r²SCAN run on Ba9Nb10O30 [P-1] finished: bulk modulus B0 = 188 GPa